PtCuAl$_3$ (P3m1), with +2% equibiaxial strain applied parallel to (0001) / PBE / lattice constant a 4.325 Å / lattice constant c 5.032 Å
Hf$_2$Zr$_2$SiN$_3$ (C2/m) / PBE (remark: doubtful: the cells may differ in a second way, such as a distortion that only some of them made, so their differences needn't come from the stated change) / lattice constant a 5.585 Å / lattice constant b 3.221 Å / lattice constant c 12.27 Å / density 9.254 g/cm³ / mean distance to the nearest neighbour 2.321 Å / mean distance from Si to its 6 nearest neighbours 2.866 Å
GeSiO4 (C2), P substituting for O (site 2 of 5), 1 in 24 / PBE / lattice constant a 9.197 Å / lattice constant b 5.088 Å / lattice constant c 9.030 Å / mean distance from the doped site to its 2 nearest neighbours 2.292 Å / change in volume per atom 2.319 %
InBN$_2$ (P$\bar{4}$m2), Cd$_{In}$, 1 in every 8 substituted / PBE / lattice constant a 2.921 Å / lattice constant c 4.759 Å / mean distance from the doped site to its 4 nearest neighbours 2.199 Å / change in volume per atom -0.332 %
Ca$_2$Ti$_2$MnO$_8$ (C2/m) / PBEsol / lattice constant a 11.03 Å / lattice constant b 6.027 Å / lattice constant c 4.921 Å / density 3.883 g/cm³ / mean distance to the nearest neighbour 1.954 Å / β of the conventional cell 110.2 °
LaBiS$_3$ (P3m1) / PBE / lattice constant a 4.584 Å / lattice constant c 7.293 Å / density 5.556 g/cm³ / mean distance to the nearest neighbour 2.837 Å / shortest distance between two atoms 2.757 Å
LuGaAl$_2$O$_6$ (R3), Si$_{Ga}$, 1 in every 4 substituted / PBE / lattice constant a 5.073 Å / lattice constant c 13.84 Å / mean distance from the doped site to its 6 nearest neighbours 1.890 Å / change in volume per atom 0.711 %
ordered Mg$_{0.375}$Zn$_{0.625}$O (Pm), N$_{O}$ (site 2 of 8), 1 in every 16 substituted / PBEsol / lattice constant a 7.618 Å / lattice constant b 3.254 Å / lattice constant c 7.673 Å / mean distance from the doped site to its 4 nearest neighbours 1.944 Å / change in volume per atom -0.085 %
AgCdIn (Fmmm) / LDA / lattice constant a 5.343 Å / lattice constant b 9.466 Å / lattice constant c 9.626 Å / density 9.144 g/cm³ / mean distance to the nearest neighbour 2.811 Å / shortest distance between two atoms 2.671 Å
SnS$_2$ (Fdd2) / PBE / lattice constant a 8.631 Å / lattice constant b 8.633 Å / lattice constant c 9.859 Å / density 3.306 g/cm³ / mean distance to the nearest neighbour 2.431 Å / mean distance from Sn to its 4 nearest neighbours 2.431 Å [expt.: SnS2 (P-3m1): density 4.5 g/cm³ (288 to 298 K)]
chalcopyrite CuInSe$_2$ / PBEsol / lattice constant a 5.767 Å / lattice constant c 11.61 Å / density 5.786 g/cm³ / mean distance to the nearest neighbour 2.452 Å / shortest distance between two atoms 2.396 Å [expt.: a = 5.785, c = 11.56 Å (chalcopyrite, 298 K), density 5.77 g/cm³ (chalcopyrite)]
CuIn5Se8 (I-4m2), Cd substituting for In (6-fold site), 1 in 10 / r2SCAN / lattice constant a 7.956 Å / lattice constant c 11.28 Å / mean distance from the doped site to its 6 nearest neighbours 2.785 Å / change in volume per atom -0.126 %